Simulation summary

bare W(110) slab, surface W atom (bonded to 10 W, and to B of the adsorbate; level with the adsorbate-free surface's top heavy atom) beside the adsorbed product of the step BCl3 → BCl2* + Cl*, adsorbed at a surface density of 0.88 × 10¹⁴ per cm² | RPBE ΔSCF on r²SCAN+rVV10 geometries (remark: its lab check passed, but had no case like this; the product may have lower forms) | core-level W 4f7/2 binding energy (from the Fermi level, calibrated to one measured line): 30.96 eV | core-level W 4f7/2 binding-energy shift (relative to the substrate's own line): -0.43 eV